DFT results

Formula & System & Method & Remark & Result \\
\hline
Ru(C$_{2}$H$_{5}$)(CO)$_{2}$* dissociation into Ru(C$_{2}$H$_{5}$)(CO)* and CO* on Ru(0001) & - & RPBE//rev-vdW-DF2 & this method puts whole depositions too far uphill & reaction energy for separately adsorbed reactants and products -0.05 eV \\
dissociation of adsorbed SiHN(CH$_{3}$)$_{2}$ into adsorbed N(CH$_{3}$)$_{2}$ and SiH on the Si-terminated (112) surface of tetragonal WSi$_{2}$ & - & optB88-vdW//rev-vdW-DF2 & not checked against measurements; the surface itself rearranges & reaction energy for separately adsorbed reactants and products -0.14 eV \\
decomposition of surface-bound CH$_{3}$CH(CH$_{3}$)OH to surface-bound CH$_{3}$CH(CH$_{2}$)OH and hydrogen adatom on Rh(111) & - & RPBE//rev-vdW-DF2 & not checked against measurements & reaction energy for separately adsorbed reactants and products 0.27 eV \\
decomposition of surface-bound CH$_{2}$CHC(C)O to surface-bound CHCHC(C)O and hydrogen adatom on Mo(321) & - & RPBE//rev-vdW-DF2 & not checked against measurements & reaction energy for separately adsorbed reactants and products -0.23 eV \\
clean AlN(10-10) & reaction H2O(g) → OH* + H* (dissociative adsorption; OH goes to the Al atom and H to the N atom) at two top atoms that surface each other across a trough (bare Al and bare N), 1.23 nm² cell & RPBE//r²SCAN+rVV10 & not checked against measurements & product energy referenced to the separated reactants -2.28 eV \\
CHNH* → CH* + NH* on Si-terminated C54-TiSi$_{2}$(111) & - & r²SCAN+rVV10//rev-vdW-DF2 & not checked against measurements & reaction energy for separately adsorbed reactants and products -0.41 eV \\
bare monoclinic ZrO2(-111) & etch step (*F)3(*O)2(*OH)ZrF → the surface without it + ZrF4(g) (ZrF4 leaving; once the site has reacted with 4 HF), 1.33 nm² cell & ωB97M-V//r²SCAN+rVV10 & not checked against measurements & ΔE$_{rxn}$ including desorption of the products 4.32 eV \\
amorphous Si$_{3}$N$_{4}$ with 4.3 NH$_{2}$ and 4.3 NH per 100 Å² of surface & reaction N-H* + AlMe2(OiPr) → N-AlMe2* + iPrOH (AlMe2(OiPr) = isopropoxodimethylaluminium), 1.16 nm² cell & ωB97M-V//r²SCAN+rVV10 & not checked against measurements; its edge-sharing tetrahedra may be unusually reactive; one patch of a glass that a learned potential made; the slab has a lower form & reaction energy with the products still adsorbed, referenced to the separated reactants -1.60 eV; ΔE$_{r}$ for non-interacting reactants going to non-interacting products -0.74 eV; product desorption energy 0.86 eV \\
the reaction CHCC(C)CHCHC* + O* → CCHCHC(C)CC* + OH* on Ir(211) & - & r²SCAN+rVV10//rev-vdW-DF2 & not checked against measurements & reaction energy for separately adsorbed reactants and products 0.22 eV \\
SiOCH, modeled as methylated amorphous SiO$_{2}$ with 2.8 Si-CH$_{3}$ and 1.4 OH per nm² & reaction [C4H12NSi]* + Ru(dmbd)(CO)3 → [C4H12NSi]Ru(dmbd)(CO)2* + CO (Ru(dmbd)(CO)3 = tricarbonyl(2,3-dimethylbutadiene)ruthenium) at a full inhibitor layer of bis(dimethylamino)dimethylsilane (bound by SiMe2(NMe2)2 + H* → SiC4H12N* + C2H7N; 0.7 per nm²), 1.45 nm² cell & ωB97M-V//r²SCAN+rVV10 & not checked against measurements; one patch of a glass that a learned potential made; the slab may have a lower form & reaction energy with the products still adsorbed, referenced to the separated reactants 0.33 eV; ΔE$_{r}$ for non-interacting reactants going to non-interacting products 0.56 eV \\
reaction Ru(chd)* → Ru* + chd* on Al-terminated RuAl(100) & chd: 1,3-cyclohexadiene & rev-vdW-DF2 & this method puts whole depositions too far uphill & reaction energy for separately adsorbed reactants and products 0.91 eV \\
decomposition of surface-bound CH$_{3}$C(CH$_{3}$)(O)NC(CH$_{3}$)N to surface-bound CH$_{3}$C(CH$_{3}$)NC(CH$_{3}$)N and oxygen adatom on Cu(111) & - & optB88-vdW//rev-vdW-DF2 & not checked against measurements & reaction energy for separately adsorbed reactants and products 0.23 eV \\
dissociation of adsorbed CH$_{2}$CH into adsorbed C$_{2}$H$_{2}$ and H on the Ni/Si-terminated NiSi(111) surface & - & RPBE//rev-vdW-DF2 & not checked against measurements & reaction energy for separately adsorbed reactants and products 0.23 eV \\
cleavage of hydrogen from surface-bound SiH$_{2}$I$_{2}$, with SiHI$_{2}$ and H both staying adsorbed, on CoSi$_{2}$(111) terminated by silicon & - & r²SCAN+rVV10//rev-vdW-DF2 & not checked against measurements & reaction energy for separately adsorbed reactants and products -1.42 eV \\
reaction Ta(N(CH3)2)5(NH)* → Ta(N(CH3)2)5* + NH* on N-terminated ε-TaN(10-11) & - & optB88-vdW//rev-vdW-DF2 & this method puts whole depositions too far uphill & reaction energy for separately adsorbed reactants and products -0.68 eV \\
O-terminated TiN(111) with 1 ML O on the sites of the next N layer and H on 1/3 of the O atoms & reaction O-H* + Zr(NMe2)4 → O-Zr(NMe2)3* + HNMe2 (Zr(NMe2)4 = tetrakis(dimethylamido)zirconium), 0.93 nm² cell & RPBE//r²SCAN+rVV10 & not checked against measurements & ΔE$_{r}$ for non-interacting reactants going to non-interacting products -0.35 eV \\